Computed values

* PbPd6Bi (P4/mmm): rev-vdW-DF2 average volume per atom 17.7 A^3/atom
* CoFe3Mn3Pt (P4mm), -0.75% biaxial strain parallel to (001): PBEsol (remark: doubtful) lattice parameter a 3.507 angstrom, unit-cell parameter c 7.134 angstrom, calculated density 11.10 g/cc, mean distance to the closest neighbouring atom 2.434 angstrom, shortest Fe–X distance (X in the first shell) 2.438 angstrom, longest Fe bond length in the first coordination shell 2.593 angstrom